Q: What does PBE0-D3(BJ) give for gaseous [La(NMe2)3]2?
A: The shortest La-N distance (centre to ligand) is 2.274 Å, the longest La-N distance (centre to ligand) is 2.565 Å, the intrinsic atomic orbital charge on the central La is 1.07 e, the Bader charge on the central La is 2.01 e and the distance between the two central atoms is 3.862 Å.

Q: What does PBE0-D3(BJ) give for gaseous [La(NH2)3]2?
A: The shortest La-N distance (centre to ligand) is 2.302 Å, the longest La-N distance (centre to ligand) is 2.576 Å, the intrinsic atomic orbital charge on the central La is 1.25 e, the Bader charge on the central La is 2.11 e and the distance between the two central atoms is 3.186 Å.